Simulation summary

crystal  symmetry  case  functional  remark  result
Pd-Au-Cu compound Pd3AuCu  C2/c, monoclinic  -  DFT-r2SCAN  -  minimum atomic pair distance r_min 2.718 Å
lithium hydroxide  P4/nmm, tetragonal  v_O^0, supercell of 24 atoms  HSE06+D3  -  average outward relaxation of the first-neighbor shell around the defect -1.026 Å; largest displacement of a host atom 1.026 Å
KHI2  I4/mcm  -  MACE-MPA-0 (machine-learned potential)  -  single-crystal elastic constant C11 21.37 GPa; single-crystal elastic constant C12 13.33 GPa; single-crystal elastic constant C13 4.68 GPa; single-crystal elastic constant C33 8.69 GPa; single-crystal elastic constant C44 0.06 GPa
Cs3F2Cl(10-10) slab  P-3m1, trigonal  15.2 Å thick film  DFT-r2SCAN  -  electron affinity χ 0.8 eV
Co4N  Pm-3m  Fe substituting for Co (12-fold site), 1 in 32  OFR2  doubtful: it includes the strain energy of another functional's geometry  energy of substitution -0.5 eV
GeSiC  I-4m2  As substituting for Si, 1 in 10  DFT-r2SCAN  -  density of states within about 0.4 eV of the Fermi energy 0.128 states/eV per atom
barium titanate  Amm2, orthorhombic  Mo_Ti, substituted fraction x = 1/8  DFT-r2SCAN  doubtful  maximum local spin moment 1.036 μ_B
kagome iron germanide  -  Re_Ge (site 2 of 2), substituted fraction x = 1/18  DFT-r2SCAN  -  density of states within about 0.4 eV of the Fermi energy 0.579 states/eV per atom; near-E_F spin polarization -11.17 %; total magnetic moment per cell 36.47 μ_B; maximum local spin moment 2.162 μ_B
Y-Ga-Al compound YGa5Al  P4/mmm, tetragonal  -  r2SCAN+SOC  doubtful: it includes the strain energy of another functional's geometry  formation enthalpy -0.3 eV per atom
SrSeO3  P21/m  (001) surface, 6.2 Å film  PBEsol+D3(BJ)  doubtful: it includes the strain energy of another functional's geometry  surface energy per unit area 0.5 J m-2
NiPdCu4Zn6  I4/mmm  -  MS-PBEl  -  density of states within about 0.4 eV of the Fermi energy 0.329 states/eV per atom
BaCa4Te3Se2  Cm, monoclinic  -  DFT-r2SCAN  -  harmonic average of the effective mass of holes over crystal directions 0.420 mₑ; mixing enthalpy with respect to C2/m BaCa4Te5 and C2/m BaCa4Se5 17.83 meV atom⁻¹
Ru-Co-Al compound RuCo2Al  -  (110)-cut slab, approximately 8 Å thick, with Ti on the outermost Al sites  DFT-PBEsol  -  mean distance to the closest neighbouring atom 2.448 Å; separation of the outermost nuclei along the surface normal 6.362 Å; shortest interatomic distance between a substituted site and the remainder of the film 2.550 Å
NiCu  C2/m  (001) surface, 4.2 Å film  DFT-PBEsol  doubtful  near-E_F spin polarization -59.77 %
Au-In-Sn compound Au8InSn2  C2/m, monoclinic  -  DFT-r2SCAN  -  density of states within about 0.4 eV of the Fermi energy 0.317 states/eV per atom
Zr2Ta4Mo2SiGe3  C2, monoclinic  -  PET-OMAD-S (machine-learned potential)  -  formation enthalpy -0.4 eV per atom
tantalum niobium phosphide Ta2NbP3  -  (10-10)-cut slab, approximately 10 Å in thickness, {11-20}-oriented in the parent hexagonal frame, titanium in place of the outermost tantalum  HISS+SOC  -  E_vac − E_F 4.0 eV
titanium niobium aluminum carbide Ti3Nb2Al2C3  R3m, rhombohedral  -  SCAN+rVV10  -  density of states within about 0.4 eV of the Fermi energy 0.327 states/eV per atom
ZrTiFe2Ir2Al2  P-4m2, tetragonal  Pt_Fe, substituted fraction x = 1/8  DFT-PBEsol  doubtful: the moment doesn't fit the electron count, so bands are partly filled on this k-mesh  total magnetic moment per cell 0.967 μ_B; maximum local spin moment 1.076 μ_B
Mg-Pd-Sn compound Mg2PdSn2  I4_1/amd, tetragonal  (001) face, 4.9 Å thick film  r2SCAN+D3(BJ)-ATM  -  surface energy per unit area 0.9 J m-2
wurtzite silicon carbide  -  Ir_Si, 6.25% Ir-doped  DFT-r2SCAN  -  total magnetic moment per cell 1 μ_B; maximum local spin moment 0.282 μ_B
cotunnite-type ZrO2  Pnma  -  DFT-HSE06  -  median of the energy distribution of optical transitions 9.428 eV
CsPdO6I(11-20) slab  P312, trigonal  10.3 Å thick film  DFT-HSE06  -  calculated direct band gap 2.129 eV
Sc2AuAl3  P63/mmc  (10-10) surface, 4.6 Å film  r2SCAN+SOC  -  E_vac − E_F 3.6 eV